DFT results

PBEsol on HSE06 geometries gives Lu<sub>Hf</sub>–Ti<sub>Hf</sub> in monoclinic HfO<sub>2</sub> (charge +2, spin 3/2, about C1 symmetry, nucleus: Hf with 7 O at 2.03 to 2.29 Å, 2.29 Å from the atom with the most spin) a net spin on the atom (in its Voronoi cell) of -0.016 electrons. optB88-vdW on rev-vdW-DF2 geometries predicts that an ordered monolayer of the thiol C11H25NS (R-SH → RS* + ½ H2, R = 11-aminoundecyl) on bare Ag(111) (5.56 molecules per nm², 2 per cell) (remark: not checked against measurements; noisy by about 0.05 eV) has a work function of the uncoated surface of 4.79 eV. HSE06 on r²SCAN geometries gives Si on C's site at the Frank partial of interstitial type in C (Fd-3m) (Burgers vector 1/3⟨111⟩, line along ⟨110⟩, fault plane (111), core structure: 5/7 ring, with every atom fourfold, one defect per 10.1 Å of line) (remark: not checked against measurements) a most stable charge state (at the core, Fermi level at mid-gap) of 0.00 e and a most stable charge state (in the bulk, Fermi level at mid-gap) of 0.00 e. r²SCAN+rVV10 predicts that a shorted capacitor of polar (Pca21) Hf0.5Zr0.5O2 (111) between Ru(0001) electrodes (6 cation planes thick, ordered alloy, hcp Ru strained to fit the film, abrupt single-domain model, polarization counted from cubic fluorite, with Ge in place of all the outermost cations at its top interface, polarized toward the top interface) (remark: not checked against measurements; the film became distorted at an interface) has an out-of-plane zero-field polarization of the structure in the film's middle (counted from cubic fluorite) of 36.2 μC/cm², an electric displacement field in the film's middle of 37.7 μC/cm², an out-of-plane strain in the film's middle (relative to the bulk at the same in-plane lattice) of 0.0 % and a mean out-of-plane polar cation-anion offset in the bulk of 0.17 Å. RPBE predicts that YCoGe2 (Cmcm) (remark: not checked against measurements) has a Fermi surface area summed over both spins of 22.4 Å⁻², a mean Fermi velocity of 5.41 ×10⁵ m/s and a density of states at the Fermi level of 0.496 states/(eV atom). r²SCAN-D4/SMD//B3LYP-D4 gives aqueous Si-N bond scission in Si(NHSiH<sub>3</sub>)<sub>2</sub>(NH<sub>2</sub>)-NHSiH<sub>3</sub> (a cluster representing silicon nitride) by H<sub>3</sub>PO<sub>4</sub> in the presence of H<sub>3</sub>O⁺ (3 further explicit waters, etchant at 1 mol/L, its parts already together, an alternative to the lowest path found, associative path) (remark: this method missed its lab check; rough, as a constrained structure stands in for a saddle; ωB97M-V's Si-N barriers are far below those from measured etch rates) a Gibbs energy barrier at 25 °C (largest rise from the reactants or any minimum reached first) of 49.4 kJ/mol. HSE06 gives the point defect Be<sub>In</sub> in bixbyite In<sub>2</sub>O<sub>3</sub> (#206) (charge +1, spin 1, on the In site with 6 O at a mean 2.19 Å, about C1 symmetry, nucleus: O with 3 In at 2.14 to 2.27 Å, with the most spin, mean of 2 alike) (remark: a lower, rearranged state exists) a net p spin on the atom (in its PAW sphere) of 0.694 electrons. r²SCAN gives layered hexagonal (held flat) AlN with P on 8.33% of the anion sites (stress-free, Al48P4N44 cell) (remark: not checked against measurements) a lattice constant a of 3.337 Å and a lattice constant c of 4.355 Å.